DFT results

According to HSE06, the point defect Mn_Si in β-Si₃N₄ (most stable configuration of each charge state) (remark: not checked against measurements) has a trap level Et − Ev (-/2-) of 2.91 eV, a dε(-1/-2)/dP, referenced to the VBM of 26 meV/GPa and a rate of change with pressure of EC − ET for the (-1/-2) level of -12 meV/GPa. According to HSEsol, the Oᵢ-Hᵢ associate in alpha-quartz SiO₂ (most stable configuration of each charge state) (remark: not checked against measurements) has a trap level Et − Ev (+/0) of 2.35 eV, a dε(+1/0)/dP, referenced to the VBM of 65 meV/GPa and a rate of change with pressure of EC − ET for the (+1/0) level of 39 meV/GPa. According to DD-r2SCAN, the point defect Be_Si in 3C-SiC (space group F4̄3m) (most stable configuration of each charge state) (remark: not checked against measurements) has a trap level Et − Ev (-/2-) of 1.42 eV, a dε(-1/-2)/dP, referenced to the VBM of -3 meV/GPa and a rate of change with pressure of EC − ET for the (-1/-2) level of 1 meV/GPa. Experiment gives SiC (phase not stated) a defect level above the valence band of 0.42 eV (for Be, Hall mobility, acceptor, one of two levels of double acceptor, simplified analysis, Hall measurements). According to r2SCAN+rVV10, C on Se's site in free-standing monolayer 1T-ZrSe2 (remark: one charge is never the lowest in HSE06 (negative U); such values missed their lab check) has a trap level Et − Ev (2+/+) of -0.02 eV, a trap depth Ec − Et (2+/+) of 0.86 eV and a vacuum-referenced (+2/+1) charge transition level of -6.01 eV. At the HSE06 level, the point defect V_Si in diamond cubic Si (most stable configuration of each charge state) (remark: the spin is unsure) shows a trap level Et − Ev (0/-) of 0.80 eV, a dε(0/-1)/dP, referenced to the VBM of 7 meV/GPa and a rate of change with pressure of EC − ET for the (0/-1) level of -25 meV/GPa. At the HISS level, the V_N-Sn_Ga associate in wurtzite GaN (space group P6₃mc) (spin state with total moment 0 μB for defect charge +2 and 1 μB for defect charge +1) (remark: this method missed its lab check) shows a trap level Et − Ev (2+/+) of 3.00 eV and a trap depth Ec − Et (2+/+) of 1.06 eV. According to rev-vdW-DF2, Si on an inner site of N in free-standing monolayer MoSi2N4 (remark: the same atoms are lower as another defect; such values missed their lab check) has a trap level Et − Ev (0/-) of 0.41 eV, a trap depth Ec − Et (0/-) of 1.36 eV and a vacuum-referenced (0/-1) charge transition level of -5.17 eV. According to rev-vdW-DF2, Sb atom adsorbed on the surface of a freestanding 1T-HfSe₂ monolayer (remark: such values missed their lab check) has a trap level Et − Ev (2+/+) of -0.32 eV, a trap depth Ec − Et (2+/+) of 0.89 eV and a vacuum-referenced (+2/+1) charge transition level of -6.01 eV. According to r2SCAN with HSE06 band edges, the point defect C_O in cubic Sc₂O₃ (remark: a charge may not be stable; the host's gap may be too narrow) has a trap level Et − Ev (3+/2+) of 2.52 eV and a trap depth Ec − Et (3+/2+) of 3.18 eV. At the r2SCAN with HSE06 band edges + a polaron self-interaction correction level, the point defect Sr_Sn in tetragonal SnZn₂O₄ (space group P4₁22) (remark: the host's gap may be too narrow; the carriers probably lie mostly on the host's atoms) shows a trap level Et − Ev (-/2-) of 1.58 eV and a trap depth Ec − Et (-/2-) of 1.69 eV. According to DD-RSH-CAM, the point defect B_O in ferroelectric orthorhombic HfO₂ (Wyckoff 4a site, coordinated by 3 Hf and 1 O, mean neighbour distance 2.21 Å) (remark: a charge may not be stable) has a trap level Et − Ev (0/-) of 4.95 eV and a trap depth Ec − Et (0/-) of 2.15 eV. According to HSE06, interstitial Pt in rutile SnO2 (space group P42/mnm) (remark: a lower state may be missing; spin-orbit coupling matters here, and is left out; less sure for a partly filled d or f shell; a charge may not be stable; the host's gap may be too narrow; this method missed its lab check) has a trap level Et − Ev (4+/3+) of 1.56 eV, a trap depth Ec − Et (4+/3+) of 1.30 eV, a trap level Et − Ev (3+/2+) of 1.57 eV and a trap depth Ec − Et (3+/2+) of 1.29 eV.